Computed values

hydrogenated amorphous carbon (a-C:H, 36 at.% H, C96H54 cell), reaction C=C + HCl → C(Cl)-CH of one molecule with one C=C bond, at one 1.36 Å bond picked as typical, with the attacked C bonded to 3 C, and the double bond's other C to 3 C at angles of 117° and 117° to the bond, before the molecule comes by r2SCAN+rVV10 (remark: the glass is a bond-switching model) → Bader atomic charge Q of the attacked carbon centre -0.13 e, net Bader charge of the other C atom of the double bond 0.08 e